We ran r²SCAN on Pt4VHf3 (I4mm) (remark: doubtful: the cell and its end members may not have kept one structure) and found that its ΔH_mix relative to HfPt (P4/nmm) and VPt (P4/nmm) is 47.70 meV per atom.